First-principles data

| compound | system | theory | remark | result |
|---|---|---|---|---|
| amorphous multicomponent oxide with In, Ga and Zn cations in a mole ratio of 3:1:2 | O atom (neighbours Ga at 1.88 Å (which has 4 O), Zn at 1.94 Å (4 O), In at 2.13 Å (5 O), In at 2.39 Å (6 O)), sample 5, generated by quenching, no defect introduced | r2SCAN | not checked against measurements; a learned potential made the glass | O 1s BE shift (initial state only) vs. mean O BE of the defect-free film 0.09 eV |
| amorphous-phase InGaZnO4 | O atom (bonded to 3 In; 2.58 Å from the defect) at an O vacancy holding one H (charge -1; as H on metal; the missing O was bonded to 1 In, 1 Ga and 1 Zn; nearest metals Ga at 1.4 Å, In at 1.7 Å, Zn at 2.2 Å, Zn at 3.3 Å and In at 3.5 Å) | r2SCAN | not checked against measurements; a learned potential made the glass; metals trap two of the electrons, and in HSE06 such forms are almost never as stable as charge +1; without the cell's charged background, about 0.2 eV higher per unit of positive charge; with the core hole its sign may differ | O 1s BE shift (initial state only) vs. mean O BE of the defect-free film -0.39 eV; change in the atom's initial-state O 1s binding energy on introducing the defect -0.19 eV |
| amorphous-phase Ga2O3 | O atom (bonded to 3 Ga; 3.39 Å from the defect) (the higher in shift of 2 such) at an O vacancy (charge 0; the missing O was bonded to 3 Ga; nearest metals Ga at 1.7 Å, Ga at 1.9 Å, Ga at 3.1 Å, Ga at 3.2 Å and Ga at 3.7 Å) | r2SCAN | not checked against measurements; a learned potential made the glass; includes a lasting rearrangement of the glass; with the core hole its sign may differ | O 1s BE shift (initial state only) vs. mean O BE of the defect-free film -0.02 eV; change in the atom's initial-state O 1s binding energy on introducing the defect -0.30 eV |
| amorphous In-Ga-O with In:Ga = 1:5 | O atom (bonded to 2 Ga; to 3 Ga without the defect; 1.82 Å from the defect) at an O vacancy (charge 0; the missing O was bonded to 3 Ga; nearest metals Ga at 1.5 Å, Ga at 1.8 Å, Ga at 2.1 Å, Ga at 3.2 Å and Ga at 3.5 Å) | r2SCAN | not checked against measurements; a learned potential made the glass; with the core hole its sign may differ | O 1s BE shift (initial state only) vs. mean O BE of the defect-free film -0.38 eV; change in the atom's initial-state O 1s binding energy on introducing the defect 0.32 eV |
| amorphous multicomponent oxide with In, Ga and Zn cations in a mole ratio of 1:3:6 | O atom (bonded to 1 Ga and 3 Zn; 3.56 Å from the defect) at interstitial H (charge +1; as a hydroxyl; nearest metals Ga at 2.4 Å, Zn at 2.4 Å, Ga at 2.6 Å, In at 2.9 Å and Ga at 3.1 Å) | r2SCAN | not checked against measurements; a learned potential made the glass; without the cell's charged background, about 0.2 eV higher per unit of positive charge; with the core hole its sign may differ | O 1s BE shift (initial state only) vs. mean O BE of the defect-free film 0.06 eV; change in the atom's initial-state O 1s binding energy on introducing the defect 0.23 eV |
| amorphous multicomponent oxide with In, Ga and Zn cations in a mole ratio of 5:1:6 | O atom (bonded to 4 In; to 3 In without the defect; 3.47 Å from the defect) at an O vacancy holding one H (charge -1; as H on metal; the missing O was bonded to 2 In and 2 Zn; nearest metals Zn at 1.8 Å, In at 2.0 Å, Zn at 2.3 Å, In at 2.7 Å and In at 3.7 Å) | r2SCAN | not checked against measurements; a learned potential made the glass; it may ionize in a larger cell; metals trap two of the electrons, and in HSE06 such forms are almost never as stable as charge +1; without the cell's charged background, about 0.2 eV higher per unit of positive charge; with the core hole its sign may differ | O 1s BE shift (initial state only) vs. mean O BE of the defect-free film -0.34 eV; change in the atom's initial-state O 1s binding energy on introducing the defect -0.12 eV |
| amorphous multicomponent oxide with In, Ga and Zn cations in a mole ratio of 1:1:2 | O atom (bonded to 1 In, 1 Ga and 1 Zn; 2.99 Å from the defect) at interstitial H (charge +1; as a hydroxyl; nearest metals Zn at 2.5 Å, Zn at 2.6 Å, Zn at 2.6 Å, Zn at 2.9 Å and Zn at 3.0 Å) | r2SCAN | not checked against measurements; a learned potential made the glass; includes a lasting rearrangement of the glass; without the cell's charged background, about 0.2 eV higher per unit of positive charge; with the core hole its sign may differ | O 1s BE shift (initial state only) vs. mean O BE of the defect-free film 0.06 eV; change in the atom's initial-state O 1s binding energy on introducing the defect 0.02 eV |
| amorphous Ga-Zn-O with Ga:Zn = 1:1 | O atom (bonded to 1 Ga and 2 Zn; 3.77 Å from the defect) at an O vacancy (charge 0; the missing O was bonded to 1 Ga and 3 Zn; nearest metals Ga at 1.6 Å, Zn at 1.8 Å, Zn at 2.5 Å, Zn at 2.7 Å and Ga at 3.6 Å) | r2SCAN | not checked against measurements; a learned potential made the glass; with the core hole its sign may differ | O 1s BE shift (initial state only) vs. mean O BE of the defect-free film -0.33 eV; change in the atom's initial-state O 1s binding energy on introducing the defect 0.19 eV |
| amorphous In-Zn oxide (In:Zn = 1:2) | O atom (bonded to 1 In and 2 Zn; 3.59 Å from the defect) at interstitial H (charge -1; as H on metal; nearest metals Zn at 1.6 Å, In at 1.9 Å, Zn at 2.7 Å, Zn at 2.8 Å and Zn at 2.8 Å) | r2SCAN | not checked against measurements; a learned potential made the glass; the structure isn't a minimum in HSE06; usually not the lowest form at this charge; without the cell's charged background, about 0.2 eV higher per unit of positive charge; with the core hole its sign may differ | O 1s BE shift (initial state only) vs. mean O BE of the defect-free film 0.18 eV; change in the atom's initial-state O 1s binding energy on introducing the defect 0.12 eV |
| amorphous Ga-Zn-O with Ga:Zn = 1:2 | O atom (bonded to 2 Ga and 1 Zn; 2.28 Å from the defect) at an O vacancy (charge +2; the missing O was bonded to 2 Ga and 2 Zn; nearest metals Ga at 2.1 Å, Zn at 2.4 Å, Zn at 2.8 Å, Ga at 3.0 Å and Zn at 3.4 Å) | r2SCAN | not checked against measurements; a learned potential made the glass; includes a lasting rearrangement of the glass; without the cell's charged background, about 0.2 eV higher per unit of positive charge; with the core hole its sign may differ | O 1s BE shift (initial state only) vs. mean O BE of the defect-free film 0.45 eV; change in the atom's initial-state O 1s binding energy on introducing the defect 0.15 eV |
| amorphous multicomponent oxide with In, Ga and Zn cations in a mole ratio of 1:2:1 | O atom (bonded to 1 In, 2 Ga and 1 Zn; 3.15 Å from the defect) at an O vacancy holding two H (charge +2; as one H on metal and a hydroxyl; the missing O was bonded to 1 Ga and 3 Zn; nearest metals Zn at 1.8 Å, Zn at 1.9 Å, Zn at 2.1 Å, Ga at 2.4 Å and In at 3.4 Å) | r2SCAN | not checked against measurements; a learned potential made the glass; without the cell's charged background, about 0.2 eV higher per unit of positive charge; with the core hole its sign may differ | O 1s BE shift (initial state only) vs. mean O BE of the defect-free film 0.30 eV; change in the atom's initial-state O 1s binding energy on introducing the defect 0.18 eV |
| amorphous In-Zn oxide (In:Zn = 2:1) | O atom (bonded to 3 In and 1 Zn; 2.77 Å from the defect) at interstitial H (charge +1; as a hydroxyl; nearest metals Zn at 2.7 Å, In at 2.7 Å, In at 2.9 Å, Zn at 3.0 Å and In at 3.2 Å) | r2SCAN | not checked against measurements; a learned potential made the glass; without the cell's charged background, about 0.2 eV higher per unit of positive charge; with the core hole its sign may differ | O 1s BE shift (initial state only) vs. mean O BE of the defect-free film -0.21 eV; change in the atom's initial-state O 1s binding energy on introducing the defect -0.12 eV |
| amorphous multicomponent oxide with In, Ga and Zn cations in a mole ratio of 2:1:1 | O atom (bonded to 2 In and 1 Ga; 2.87 Å from the defect) at an O vacancy (charge +2; the missing O was bonded to 3 In and 1 Zn; nearest metals In at 2.2 Å, In at 2.6 Å, Zn at 2.7 Å, In at 2.7 Å and In at 3.3 Å) | r2SCAN | not checked against measurements; a learned potential made the glass; includes a lasting rearrangement of the glass; without the cell's charged background, about 0.2 eV higher per unit of positive charge; with the core hole its sign may differ | O 1s BE shift (initial state only) vs. mean O BE of the defect-free film -0.01 eV; change in the atom's initial-state O 1s binding energy on introducing the defect 0.18 eV |
| amorphous multicomponent oxide with In, Ga and Zn cations in a mole ratio of 5:1:3 | O atom (bonded to 3 In; 3.94 Å from the defect) at an O vacancy holding two H (charge 0; as two H on metals; the missing O was bonded to 2 In and 1 Zn; nearest metals In at 2.1 Å, In at 2.1 Å, Zn at 2.2 Å, In at 3.2 Å and Zn at 3.2 Å) | r2SCAN | not checked against measurements; a learned potential made the glass; with the core hole its sign may differ | O 1s BE shift (initial state only) vs. mean O BE of the defect-free film -0.01 eV; change in the atom's initial-state O 1s binding energy on introducing the defect -0.01 eV |
| amorphous In-Zn-O with In:Zn = 1:1 | O atom (bonded to 3 In and 1 Zn; 3.42 Å from the defect) at an O vacancy holding one H (charge -1; as H on metal; the missing O was bonded to 3 In and 1 Zn; nearest metals In at 1.7 Å, In at 2.3 Å, In at 2.5 Å, In at 2.5 Å and Zn at 3.5 Å) | r2SCAN | not checked against measurements; a learned potential made the glass; it may ionize in a larger cell; metals trap two of the electrons, and in HSE06 such forms are almost never as stable as charge +1; without the cell's charged background, about 0.2 eV higher per unit of positive charge; with the core hole its sign may differ | O 1s BE shift (initial state only) vs. mean O BE of the defect-free film 0.29 eV; change in the atom's initial-state O 1s binding energy on introducing the defect 0.07 eV |
| amorphous In-Ga-Zn oxide (In:Ga:Zn = 3:1:1) | O atom (bonded to 2 In and 1 Zn; 2.99 Å from the defect) at an O vacancy holding one H (charge -1; as H on metal; the missing O was bonded to 2 In and 2 Zn; nearest metals Ga at 1.6 Å, In at 1.6 Å, Zn at 2.1 Å, Ga at 3.2 Å and Zn at 3.4 Å) | r2SCAN | not checked against measurements; a learned potential made the glass; it may ionize in a larger cell; metals trap two of the electrons, and in HSE06 such forms are almost never as stable as charge +1; without the cell's charged background, about 0.2 eV higher per unit of positive charge; with the core hole its sign may differ | O 1s BE shift (initial state only) vs. mean O BE of the defect-free film -0.55 eV; change in the atom's initial-state O 1s binding energy on introducing the defect -0.01 eV |
| amorphous In-Ga-Zn oxide (In:Ga:Zn = 2:3:1) | O atom (bonded to 2 In and 2 Ga; 4.00 Å from the defect) at interstitial H (charge -1; as a hydroxyl; nearest metals Ga at 2.3 Å, Ga at 2.4 Å, Ga at 2.5 Å, In at 2.5 Å and In at 2.8 Å) | r2SCAN | not checked against measurements; a learned potential made the glass; it may ionize in a larger cell; metals trap two of the electrons, and in HSE06 such forms are almost never as stable as charge +1; without the cell's charged background, about 0.2 eV higher per unit of positive charge; with the core hole its sign may differ | O 1s BE shift (initial state only) vs. mean O BE of the defect-free film 0.03 eV; change in the atom's initial-state O 1s binding energy on introducing the defect 0.13 eV |
| amorphous-phase In2O3 | O atom (bonded to 3 In; 2.56 Å from the defect) at interstitial H (charge +1; as a hydroxyl; nearest metals In at 2.6 Å, In at 2.6 Å, In at 2.8 Å, In at 2.8 Å and In at 3.5 Å) | r2SCAN | not checked against measurements; a learned potential made the glass; without the cell's charged background, about 0.2 eV higher per unit of positive charge; with the core hole its sign may differ | O 1s BE shift (initial state only) vs. mean O BE of the defect-free film -0.10 eV; change in the atom's initial-state O 1s binding energy on introducing the defect 0.20 eV |
| amorphous In-Ga-Zn oxide (In:Ga:Zn = 4:1:1) | O atom (bonded to 3 In and 1 Zn; 3.09 Å from the defect) at interstitial H (charge -1; as H on metal; nearest metals Zn at 1.6 Å, In at 1.8 Å, In at 3.0 Å, Ga at 3.2 Å and In at 3.2 Å) | r2SCAN | not checked against measurements; a learned potential made the glass; usually not the lowest form at this charge; without the cell's charged background, about 0.2 eV higher per unit of positive charge; with the core hole its sign may differ | O 1s BE shift (initial state only) vs. mean O BE of the defect-free film -0.20 eV; change in the atom's initial-state O 1s binding energy on introducing the defect -0.04 eV |
| amorphous In-Ga-O with In:Ga = 3:1 | O atom (bonded to 2 In and 1 Ga; 3.05 Å from the defect) at an O vacancy holding two H (charge +2; as one H on metal and a hydroxyl; the missing O was bonded to 1 In and 2 Ga; nearest metals Ga at 1.7 Å, Ga at 2.2 Å, In at 2.4 Å, In at 3.2 Å and Ga at 3.4 Å) | r2SCAN | not checked against measurements; a learned potential made the glass; includes a lasting rearrangement of the glass; without the cell's charged background, about 0.2 eV higher per unit of positive charge; with the core hole its sign may differ | O 1s BE shift (initial state only) vs. mean O BE of the defect-free film 0.27 eV; change in the atom's initial-state O 1s binding energy on introducing the defect 0.17 eV |
| amorphous In-Ga-O with In:Ga = 1:2 | O atom (bonded to 2 In and 2 Ga; 2.80 Å from the defect) at interstitial H (charge +1; as a hydroxyl; nearest metals Ga at 2.4 Å, Ga at 2.5 Å, In at 2.6 Å, In at 2.9 Å and In at 3.1 Å) | r2SCAN | not checked against measurements; a learned potential made the glass; without the cell's charged background, about 0.2 eV higher per unit of positive charge; with the core hole its sign may differ | O 1s BE shift (initial state only) vs. mean O BE of the defect-free film -0.13 eV; change in the atom's initial-state O 1s binding energy on introducing the defect -0.15 eV |
| amorphous multicomponent oxide with In, Ga and Zn cations in a mole ratio of 1:3:2 | O atom (bonded to 2 Ga and 1 Zn; 3.65 Å from the defect) at interstitial H (charge -1; as H on metal; nearest metals Zn at 1.6 Å, Ga at 1.8 Å, Zn at 2.8 Å, Zn at 2.9 Å and Ga at 2.9 Å) | r2SCAN | not checked against measurements; a learned potential made the glass; usually not the lowest form at this charge; without the cell's charged background, about 0.2 eV higher per unit of positive charge; with the core hole its sign may differ | O 1s BE shift (initial state only) vs. mean O BE of the defect-free film -0.58 eV; change in the atom's initial-state O 1s binding energy on introducing the defect -0.42 eV |
| amorphous multicomponent oxide with In, Ga and Zn cations in a mole ratio of 10:1:1 | O atom (bonded to 4 In; 3.53 Å from the defect) at an O vacancy (charge 0; the missing O was bonded to 3 In; nearest metals In at 1.7 Å, In at 2.1 Å, In at 2.1 Å, In at 3.1 Å and In at 3.6 Å) | r2SCAN | not checked against measurements; a learned potential made the glass; with the core hole its sign may differ | O 1s BE shift (initial state only) vs. mean O BE of the defect-free film -0.25 eV; change in the atom's initial-state O 1s binding energy on introducing the defect -0.03 eV |
| amorphous In-Zn-O with In:Zn = 1:5 | O atom (bonded to 1 In and 3 Zn; 2.87 Å from the defect) at interstitial H (charge -1; as a hydroxyl; nearest metals Zn at 2.4 Å, Zn at 2.4 Å, Zn at 2.6 Å, Zn at 2.8 Å and Zn at 2.9 Å) | r2SCAN | not checked against measurements; a learned potential made the glass; it may ionize in a larger cell; metals trap two of the electrons, and in HSE06 such forms are almost never as stable as charge +1; includes a lasting rearrangement of the glass; without the cell's charged background, about 0.2 eV higher per unit of positive charge; with the core hole its sign may differ | O 1s BE shift (initial state only) vs. mean O BE of the defect-free film 0.24 eV; change in the atom's initial-state O 1s binding energy on introducing the defect -0.08 eV |
| amorphous In-Ga-Zn oxide (In:Ga:Zn = 2:1:2) | O atom (bonded to 2 In and 1 Ga; 3.37 Å from the defect) at an O vacancy (charge 0; the missing O was bonded to 3 In; nearest metals In at 1.8 Å, In at 1.9 Å, In at 2.5 Å, In at 3.2 Å and Zn at 3.5 Å) | r2SCAN | not checked against measurements; a learned potential made the glass; with the core hole its sign may differ | O 1s BE shift (initial state only) vs. mean O BE of the defect-free film 0.08 eV; change in the atom's initial-state O 1s binding energy on introducing the defect 0.18 eV |
| amorphous In-Zn-O with In:Zn = 1:3 | O atom (bonded to 4 Zn; 3.64 Å from the defect) at interstitial H (charge -1; as a hydroxyl; nearest metals Zn at 2.2 Å, Zn at 2.4 Å, Zn at 2.4 Å, In at 2.6 Å and Zn at 2.7 Å) | r2SCAN | not checked against measurements; a learned potential made the glass; it may ionize in a larger cell; metals trap two of the electrons, and in HSE06 such forms are almost never as stable as charge +1; includes a lasting rearrangement of the glass; without the cell's charged background, about 0.2 eV higher per unit of positive charge; with the core hole its sign may differ | O 1s BE shift (initial state only) vs. mean O BE of the defect-free film 0.20 eV; change in the atom's initial-state O 1s binding energy on introducing the defect -0.20 eV |
| amorphous In-Ga-O with In:Ga = 2:1 | O atom (bonded to 4 In; 3.31 Å from the defect) at an O vacancy (charge +2; the missing O was bonded to 2 In and 1 Ga; nearest metals Ga at 1.8 Å, In at 2.5 Å, In at 2.6 Å, In at 2.9 Å and In at 3.4 Å) | r2SCAN | not checked against measurements; a learned potential made the glass; includes a lasting rearrangement of the glass; without the cell's charged background, about 0.2 eV higher per unit of positive charge; with the core hole its sign may differ | O 1s BE shift (initial state only) vs. mean O BE of the defect-free film 0.55 eV; change in the atom's initial-state O 1s binding energy on introducing the defect 0.15 eV |